First-principles data

1. bare α-Al2O3(0001), C atom (in CH3In; bonded to 3 H and In) of reacted InMe3 (split into CH3In (on O) and 2 × CH3 (on Al)), coverage 0.73 per nm²: PBEsol ΔSCF on r²SCAN+rVV10 geometries (remark: not checked against measurements; other products may be lower) core-level C 1s binding-energy shift (relative to C bonded to 3 H and In in gaseous InMe3) -0.14 eV
2. amorphous SiO2 with 4.1 Si-CH3 per nm², C atom (in a molecule with no bond to the surface; bonded to 2 H and 2 C) of intact adsorbed Si(nPr)(OMe)3, coverage 0.69 per nm²: r²SCAN ΔSCF on r²SCAN+rVV10 geometries (remark: not checked against measurements; one small patch, and a learned potential made the glass) core-level C 1s binding-energy shift (relative to C bonded to 2 H and 2 C in gaseous Si(nPr)(OMe)3) -0.99 eV, initial-state part of the C 1s shift (relative to C bonded to 2 H and 2 C in gaseous Si(nPr)(OMe)3) -0.29 eV, final-state (screening) part of the C 1s shift (relative to C bonded to 2 H and 2 C in gaseous Si(nPr)(OMe)3) -0.70 eV
3. Mo(110)-(2×1)-O (θ = 1/2, 3-fold hollow sites), C atom (bonded to H and 2 C; one of 5 alike) of intact adsorbed PhSH, surface coverage 0.89 nm⁻²: RPBE ΔSCF on r²SCAN+rVV10 geometries (remark: not checked against measurements) core-level C 1s binding-energy shift (relative to C bonded to H and 2 C in gaseous PhSH, 1.39 and 1.39 Å from its heavy neighbours, after adding the adsorbate-free surface's work function) -0.97 eV
4. clean Si-Co-Si trilayer-terminated CoSi2(111), C atom (in C4F5; bonded to 2 F and C, and to Si of the surface; one of 2 alike) of reacted hexafluorobutadiene (split into C4F5 (on Co and Si) and F (on Si)), surface coverage 0.91 nm⁻²: RPBE ΔSCF on r²SCAN+rVV10 geometries (remark: not checked against measurements; other products may be lower) core-level C 1s binding-energy shift (relative to C bonded to 2 F and C in gaseous C4F6, after adding the adsorbate-free surface's work function) -3.41 eV
5. C-type (bixbyite) In2O3(111) without adsorbates, C atom (in C3H9Si; bonded to 3 H and Si; C-Si 1.86 Å; one of 2 alike) of the adsorbed product of the step SiMe3(NMe2) → SiMe3* + NMe2*, surface coverage 0.56 nm⁻²: HSE06 ΔSCF on r²SCAN+rVV10 geometries (remark: not checked against measurements; the product may have lower forms) core-level C 1s binding-energy shift (relative to C bonded to 3 H and Si in gaseous SiMe3(NMe2)) -0.62 eV
6. Si(100)-p(2×2) (clean, buckled dimers), C atom (in C2H6N; bonded to 3 H and N; one of 2 alike) of reacted SiH3(NMe2) (split into SiH3 (on Si) and C2H6N (on Si)), surface coverage 0.85 nm⁻²: PBEsol ΔSCF on r²SCAN+rVV10 geometries (remark: not checked against measurements; other products may be lower) core-level C 1s binding-energy shift (relative to C bonded to 3 H and N in gaseous SiH3(NMe2)) -1.07 eV
7. beta-Si3N4, complex of N-site C and Si-site C, charge -1, on the N site with 3 Si at 1.73 to 1.74 Å, atom: C with 1 C at 1.37 Å and 2 N at 1.46 Å, part of the defect: PBEsol ΔSCF on r²SCAN geometries (remark: such values missed their lab check) core-level C 1s binding-energy shift (relative to C on Si's site at charge 0) -2.76 eV
8. bare AlN(10-10), C atom (in C5H7O2; bonded to 2 C and O) of reacted acetylacetone (enol) (split into C5H7O2 (on Al and N) and H (on N)), coverage 1.08 per nm²: PBEsol ΔSCF on r²SCAN+rVV10 geometries (remark: not checked against measurements; other products may be lower) core-level C 1s binding-energy shift (relative to C bonded to O and 2 C in gaseous Hacac, 1.31, 1.38 and 1.49 Å from its heavy neighbours) -2.48 eV